compound; symmetry; system; functional; remark; average volume per atom [Å3/atom]
intermetallic Ta₂PtPd; Amm2; -; MACE-MPA-0 (machine-learned potential); -; 16.7
YPt3Ge; P4mm; -; r²SCAN+SOC; -; 18.5
Al₅P₃As₂; R3m; (0001) plane strained biaxially by +2.4%; PET-OMat-S (machine-learned potential); -; 22.7
intermetallic TiTaNi₂Al₄; Pmm2; -2% [001] uniaxial strain; EAM (force field); doubtful: it relaxed to a cell whose proportions differ from the given one's by over 8%; 15.4
TaNbCSn; P-3m1; -; r²SCAN+SOC; -; 15.8
Pb₄ZnS₄Se; R3m; -; r²SCAN+rVV10; -; 24.6
MgLaScCd; F-43m; -; TM; -; 26.0
hafnium titanium carbide (HfTiC₂); P4/mmm; -; PBEsol; -; 11.2
Ti2V2CN; Imm2; -; r²SCAN; -; 12.0
Mg₂Hg₄Se₃S₃; P1; -; HISS+SOC; -; 25.9
zirconium palladium nitride (Zr₂PdN); P6₃/mmc; -; PET-MAD-S 1.6 (machine-learned potential); -; 15.8
Ga₈TeSe₇; P3m1; -1.5% [11-20] uniaxial strain; r²SCAN+D3(BJ); -; 25.1
MgZn₃Se₃Te; P3m1; (11-20) plane strained biaxially by +0.5%; r²SCAN; -; 25.2
magnesium osmium ruthenium oxide (Mg₂OsRuO₈); P2; -; r²SCAN+rVV10; -; 10.7
intermetallic Hf₂NbBi; P4/mmm; -; HSE06; -; 21.4
AlInGa₂Sb₃As; Cm; -; HSE06; -; 28.8